Crystal; Case; Functional; Remark; BE(Si 2p3/2) relative to E_vac of the surface prior to adsorption (single-line experimental calibration) [eV]; Si 2p3/2 core-level shift with respect to the substrate line [eV]; Initial-state Si 2p3/2 chemical shift referenced to the substrate signal [eV]; Relaxation contribution to the Si 2p3/2 chemical shift with respect to the substrate peak [eV]
(NH2 + H)/Si(100)-(2×1) (one pair per dimer, all NH2 on one side of the row); Si atom (bonded to 2 H and 2 I, and to N of the surface) of intact adsorbed SiH2I2, adsorbed at a surface density of 0.85 × 10¹⁴ per cm²; r2SCAN ΔSCF on r2SCAN+rVV10 geometries; "its lab check passed, but had no case like this; at best metastable, as a reacted form is lower"; 105.49; 2.24; 1.18; 1.06